First-principles data

crystal	symmetry	case	method	remark	calculated VBM–CBM gap [eV]	expt.
PuPt3	Pm-3m	-	hybrid DFT (HSE06)	-	0.00	band gap 0 eV (AuCu3 type, metallic, no gap)
Pd2KCs3H4	Amm2	-	HSE12	-	1.93	-
MoSi2	P4/mmm	lattice parameters set to FeSi2 values	HSEsol	-	0.00	-
BaTeBr	Immm	-	DFT (LDA)	-	0.29	-
TaV5Rh2	P-4m2	+1% biaxial strain in the (001) plane	hybrid DFT (HSE06)	-	0.00	-
FeMnNi2	Pmm2	-	hybrid DFT (HSE06)	-	0.00	-
Sr2PtGe	R3m	-	TM	doubtful: the cell isn't fully relaxed	0.00	-
NiCoGe2Si2	R3m	-	LAK	-	0.00	-